Computed values

DFT-PBEsol gives the (11-20) surface of LaCuO3 in R-3c (11.0 Å film) (remark: doubtful: the cells may differ in a second way, such as a distortion that only some of them made, so their differences needn't come from the stated change) a surface formation energy of 1.0 J/m2.
DFT-PBEsol predicts that monoclinic Zr2Ti3N5 in C2/m, #12 has a mean density of states in a window of roughly ±0.2 eV centred on EF of 0.404 states/eV per atom.
DFT-PBEsol gives the tetragonal LiBeAs (001) surface in P4/nmm, #129 (12.1 Å film) (remark: doubtful: it includes the strain energy of another functional's geometry) a surface formation energy of 0.4 J/m2.
DFT-PBEsol gives monoclinic CoNiAg2Cu4 in Pm, #6 a mean density of states in a window of roughly ±0.4 eV centred on EF of 0.723 states/eV per atom, a degree of spin polarisation around EF of -46.21 %, a max. atomic spin moment ms of 1.671 μ_B and a ΔH_mix relative to CoAgCu2 (P3m1) and NiAgCu2 (P3m1) of 8.586 meV atom⁻¹.